According to r2SCAN, KHI2 (space group I4/mcm, tetragonal) has a density ρ of 3.489 g/cm^3, a ⟨d_NN⟩ of 2.357 Å, an a-axis length of 8.045 Å, a c lattice constant of 8.647 Å and a mean distance d_avg of the 8 nearest atoms from the K site of 3.692 Å.
At the r2SCAN level, CuAlSi2O6 (space group R32, rhombohedral) shows a density ρ of 4.886 g/cm^3, a ⟨d_NN⟩ of 1.791 Å, an a-axis length of 4.807 Å, a c lattice constant of 12.37 Å and a mean distance d_avg of the 3 nearest atoms from the Al site of 1.796 Å.
According to rVV10, CdI2-type titanium ditelluride has a density ρ of 5.998 g/cm^3, a ⟨d_NN⟩ of 2.801 Å, an a-axis length of 3.827 Å, a c lattice constant of 6.616 Å and a mean distance d_avg of the 6 nearest atoms from the Ti site of 2.801 Å. As measured, it has a density of 6.34 g/cm³ (hexagonal) and a = 3.8 Å (CdI2 type).
According to r2SCAN, Mg2YIn5O2 (space group I4/mmm) has a density ρ of 5.432 g/cm^3, a ⟨d_NN⟩ of 2.560 Å, an a-axis length of 7.064 Å, a c lattice constant of 9.111 Å, an average distance from Y to its 2 nearest neighbors of 2.140 Å and an average distance from In to its 2 nearest neighbors of 2.484 Å.
According to r²SCAN+rVV10, hexagonal Ge2Bi2Te5 (space group P-3m1) has a density ρ of 7.126 g/cm^3, a ⟨d_NN⟩ of 3.010 Å, an a-axis length of 4.301 Å, a c lattice constant of 17.48 Å and a mean distance d_avg of the 6 nearest atoms from the Bi site of 3.151 Å. When Ge2Bi2Te5 (P-3m1) is measured, the density is 7.244 g/cm³ (trigonal, from X-ray cell) and a = 4.299, c = 17.335 Å (trigonal, XRD).
According to r2SCAN, BeS2 (space group Pa-3, cubic) has a density ρ of 2.848 g/cm^3, a ⟨d_NN⟩ of 2.155 Å, an a-axis length of 5.546 Å and an average distance from the S site to its first coordination shell of 2.065 Å.
According to r2SCAN, CaI2 (calcium iodide) (space group P42/mnm, tetragonal) has a density ρ of 3.789 g/cm^3, a ⟨d_NN⟩ of 3.134 Å, an a-axis length of 7.429 Å, a c lattice constant of 4.667 Å and a mean distance d_avg of the 3 nearest atoms from the I site of 3.143 Å. As measured, CaI2 (P-3m1) has a density of 3.96 g/cm³ (288 to 298 K).
According to r2SCAN, K2SnMg2Te4 (space group C2/m) has a density ρ of 3.980 g/cm^3, a ⟨d_NN⟩ of 2.996 Å, an a-axis length of 17.05 Å, a b-axis length of 4.586 Å, a c lattice constant of 8.574 Å and a ∠(a, c) of the conventional cell of 109.8 degrees.
According to r2SCAN, SrAuZn2Ga (space group Imm2, orthorhombic) has a density ρ of 7.767 g/cm^3, a ⟨d_NN⟩ of 2.729 Å, an a-axis length of 4.373 Å, a b-axis length of 4.387 Å, a c lattice constant of 10.81 Å and a mean distance d_avg of the 5 nearest atoms from the Au site of 2.629 Å.
According to r2SCAN, V4ZnInN2 (space group P-6m2, hexagonal) has a density ρ of 6.980 g/cm^3, a ⟨d_NN⟩ of 2.195 Å, an a-axis length of 2.934 Å, a c lattice constant of 13.15 Å and a mean distance d_avg of the 3 nearest atoms from the V site of 1.992 Å.
According to r2SCAN, Nb3W5 (space group P4/mmm, tetragonal) has a density ρ of 14.98 g/cm^3, a ⟨d_NN⟩ of 2.762 Å, an a-axis length of 3.207 Å, a c lattice constant of 12.91 Å and a mean distance d_avg of the 8 nearest atoms from the Nb site of 2.800 Å.
At the r2SCAN level, Ta2Ru2CN (space group Pm, monoclinic) shows a density ρ of 12.99 g/cm^3, a ⟨d_NN⟩ of 2.047 Å, an a-axis length of 4.863 Å, a b-axis length of 3.086 Å, a c lattice constant of 5.421 Å and a ∠(a, c) of the conventional cell of 112.0 degrees.
At the r2SCAN level, Ag2CaCl4 (space group C2/m, monoclinic) shows a density ρ of 3.639 g/cm^3, a ⟨d_NN⟩ of 2.559 Å, an a-axis length of 12.12 Å, a b-axis length of 4.198 Å, a c lattice constant of 7.343 Å and a ∠(a, c) of the conventional cell of 103.7 degrees.
At the r²SCAN+D3(BJ) level, ordered Zr0.75Ti0.25S2 (space group R-3m, rhombohedral) shows a density ρ of 3.570 g/cm^3, a ⟨d_NN⟩ of 2.492 Å, an a-axis length of 7.226 Å, a c lattice constant of 17.84 Å and a mean distance d_avg of the 3 nearest atoms from the S site of 2.529 Å.
At the r2SCAN level, TiFe4Au (space group F-43m, cubic) (remark: doubtful) shows a density ρ of 9.652 g/cm^3, a ⟨d_NN⟩ of 2.546 Å, an a-axis length of 6.856 Å and a mean distance d_avg of the 16 nearest atoms from the Ti site of 2.872 Å.
According to r2SCAN, NbSiP (space group P4/nmm, tetragonal) has a density ρ of 5.537 g/cm^3, a ⟨d_NN⟩ of 2.553 Å, an a-axis length of 3.429 Å, a c lattice constant of 7.753 Å and a mean distance d_avg of the 9 nearest atoms from the P site of 2.773 Å.
According to r2SCAN, TiZrC (space group R-3m, rhombohedral) has a density ρ of 5.501 g/cm^3, a ⟨d_NN⟩ of 2.185 Å, an a-axis length of 3.214 Å, a c lattice constant of 30.58 Å and a mean distance d_avg of the 3 nearest atoms from the Zr site of 2.296 Å.
At the r2SCAN level, VMoN (space group P4/nmm, tetragonal) shows a density ρ of 8.087 g/cm^3, a ⟨d_NN⟩ of 2.061 Å, an a-axis length of 2.902 Å, a c lattice constant of 7.843 Å and a mean distance d_avg of the 5 nearest atoms from the V site of 2.071 Å.
At the r2SCAN level, ordered CdSe0.5S0.5 (space group P3m1, trigonal) (4 + 4 superlattice) shows a density ρ of 5.146 g/cm^3, a ⟨d_NN⟩ of 2.588 Å, an a-axis length of 4.251 Å, a c lattice constant of 27.70 Å, an average distance from S to its 4 nearest neighbors of 2.566 Å and an average distance from Se to its 4 nearest neighbors of 2.638 Å.
At the r2SCAN level, ordered Rb0.5Li0.5O3 (space group C2/m, monoclinic) shows a density ρ of 2.795 g/cm^3, a ⟨d_NN⟩ of 1.583 Å, an a-axis length of 6.214 Å, a b-axis length of 5.501 Å, a c lattice constant of 6.567 Å and a ∠(a, c) of the conventional cell of 94.28 degrees.
According to HSE06, CsLaTi2O6 (space group C2/m, monoclinic) has a density ρ of 4.423 g/cm^3, a ⟨d_NN⟩ of 1.994 Å, an a-axis length of 11.81 Å, a b-axis length of 5.508 Å, a c lattice constant of 5.792 Å and a ∠(a, c) of the conventional cell of 112.5 degrees.
At the r2SCAN level, Zr3VN2 (space group Amm2, orthorhombic) shows a density ρ of 6.669 g/cm^3, a ⟨d_NN⟩ of 2.141 Å, an a-axis length of 3.199 Å, a b-axis length of 7.687 Å, a c lattice constant of 7.141 Å and a mean distance d_avg of the 3 nearest atoms from the V site of 2.032 Å.
According to PBEsol, CaCuGe (space group P63/mmc, hexagonal) has a density ρ of 5.013 g/cm^3, a ⟨d_NN⟩ of 2.648 Å, an a-axis length of 4.206 Å, a c lattice constant of 7.621 Å and a mean distance d_avg of the 3 nearest atoms from the Cu site of 2.428 Å.
According to r2SCAN, In5AlP4As2 (space group P3m1) has a density ρ of 4.710 g/cm^3, a ⟨d_NN⟩ of 2.528 Å, an a-axis length of 4.170 Å, a c lattice constant of 20.48 Å and a mean distance d_avg of the 4 nearest atoms from the As site of 2.604 Å.
According to r2SCAN, HfRu2Cd (space group P4/mmm) has a density ρ of 12.49 g/cm^3, a ⟨d_NN⟩ of 2.773 Å, an a-axis length of 4.458 Å, a c lattice constant of 3.298 Å and a mean distance d_avg of the 8 nearest atoms from the Cd site of 2.773 Å.
At the r2SCAN level, Pt2NiIn (space group P4/mmm, tetragonal) shows a density ρ of 15.43 g/cm^3, a ⟨d_NN⟩ of 2.763 Å, an a-axis length of 3.976 Å, a c lattice constant of 3.838 Å and a mean distance d_avg of the 12 nearest atoms from the Ni site of 2.779 Å.
According to r2SCAN, Mg2Cu3Si (space group R-3m, rhombohedral) has a density ρ of 5.298 g/cm^3, a ⟨d_NN⟩ of 2.558 Å, an a-axis length of 4.979 Å, a c lattice constant of 11.71 Å and a mean distance d_avg of the 6 nearest atoms from the Si site of 2.424 Å.
At the r2SCAN level, Au2CuAl (space group P4/mmm, tetragonal) shows a density ρ of 13.24 g/cm^3, a ⟨d_NN⟩ of 2.704 Å, an a-axis length of 4.322 Å, a c lattice constant of 3.253 Å and a mean distance d_avg of the 12 nearest atoms from the Au site of 2.822 Å.
According to r²SCAN+rVV10, GeIBr (space group Pmn21, orthorhombic) has a density ρ of 4.554 g/cm^3, a ⟨d_NN⟩ of 2.632 Å, an a-axis length of 4.138 Å, a b-axis length of 7.177 Å, a c lattice constant of 6.861 Å and an average distance from the I site to its first coordination shell of 2.859 Å.
According to r²SCAN+D3(BJ), Ti2Sn3S10 (space group P-3m1) has a density ρ of 3.973 g/cm^3, a ⟨d_NN⟩ of 2.509 Å, an a-axis length of 3.569 Å, a c lattice constant of 29.26 Å and a mean distance d_avg of the 6 nearest atoms from the Ti site of 2.456 Å.
At the r2SCAN level, ordered TaSi0.5Ge0.5 (space group P2/m, monoclinic) shows a density ρ of 11.90 g/cm^3, a ⟨d_NN⟩ of 2.594 Å, an a-axis length of 2.975 Å, a b-axis length of 3.785 Å, a c lattice constant of 5.888 Å and a ∠(a, c) of the conventional cell of 103.1 degrees.
At the PBEsol level, Sn5SSe2Te2 (space group R3m, rhombohedral) shows a density ρ of 6.268 g/cm^3, a ⟨d_NN⟩ of 2.994 Å, an a-axis length of 4.278 Å, a c lattice constant of 52.09 Å and a mean distance d_avg of the 6 nearest atoms from the Sn site of 3.022 Å.